Simulation summary

orthorhombic MgO6Pt3 [Cmmm] by r2SCAN → lowest optical phonon at the zone centre (negative if imaginary) 131.8 cm⁻¹, mean lattice thermal conductivity at 300 K 31.59 W/(m K), mean lattice thermal conductivity at 300 K with a single isotope of each element 32.05 W/(m K)
C [Fd-3m], +2.25% shear strain between [001] and [110] by PET-OMAD-S (machine-learned potential) → lowest optical phonon at the zone centre (negative if imaginary) 1247 cm⁻¹